Computed values

| formula | symmetry | theory | remark | hole effective mass m<sub>h</sub>* harmonically averaged over directions [mₑ] |
|---|---|---|---|---|
| K<sub>2</sub>LiAgThO<sub>4</sub> | Cm | r2SCAN | doubtful | 3.995 |